r2SCAN run on a-InGaZnO₄ at a low density of 4.75 g/cm³, Ga atom (bonded to 4 O at 1.81 to 1.90 Å) (the lower in coupling of 2 such), quenched structure 1, no defects (remark: such values missed their lab check; a learned potential made the glass) finished: C_Q(⁷¹Ga) = -18.6 MHz, η (EFG) = 0.85
LAK on r2SCAN geometries run on amorphous In-Ga-Zn-O (In:Ga:Zn = 2:3:1), Ga atom (bonded to 4 O at 1.84 to 2.00 Å), quenched structure 1, no defects (remark: such values missed their lab check; a learned potential made the glass; the sign means little, as η is near 1) finished: C_Q(⁷¹Ga) = -18.1 MHz